According to DFT-HSE06, N on O's site next to Ti on Hf's site in monoclinic HfO2 (space group P21/c) (charge +2, spin 1/2, on the O site with 3 Hf at a mean 2.08 Å, about C1 symmetry, nucleus: Hf with 7 O at 2.06 to 2.26 Å, 3.1 Å from the atom with the most spin) (remark: hardly checked against measurements for such a metal; the isotropic part lacks core polarization) has a ¹⁷⁷Hf isotropic hyperfine parameter a_iso of 18.8 MHz and a ¹⁷⁷Hf dipolar HFC A_dip (A∥ = A_iso + 2A_dip) of 1.71 MHz.